formula	symmetry	case	method	remark	result
LaMn2Sn2	I4/mmm	-	PBEsol	-	E_f -0.22 eV per atom
HgZn3S4	P3m1	-2% biaxial strain in the (0001) plane	r2SCAN	-	strain along the (0001) plane normal 1.355 %
ScMnF5	C2/c	-	r2SCAN	doubtful	average electron effective mass 2.84 m0
CrGa	P4/nmm	-	PBEsol	-	bulk modulus B 169 GPa
LaAu2ZnSb	P4/nmm	-	PBEsol	-	E_f -0.60 eV per atom
Ti2Cr	I4/mmm	-	r2SCAN	-	length of lattice vector a 3.072 Å; c 9.598 Å; density 5.417 g/cc; avg. NN distance r_NN 2.586 Å; minimum first-shell coordination distance d_min of Cr 2.586 Å; longest Cr–neighbour distance in the first coordination sphere 2.586 Å
NiAgIr3	Cm	-	PET-OMat-S (machine-learned potential)	-	E_f 0.20 eV per atom
CsLi2I3	P-4m2	-	AM05	-	V/N 39.0 Å³/atom
LiGe2P3	Cc	-	r2SCAN	-	V/N 20.3 Å³/atom
Ga7Sb3As4	R3m	-	BLYP	doubtful: it includes the strain energy of another functional's geometry	E_f -0.25 eV per atom
CdAl2HfO6	P-6m2	same cell size and shape as CdGa2HfO6	LDA	-	calculated E_g 0.00 eV
Hg3Zn3Se4Te2	P3m1	+3% biaxial strain in the (0001) plane	PBEsol	-	strain-induced change in total energy 12.25 meV/atom; avg. in-plane stress (+ = tension) 2.484 GPa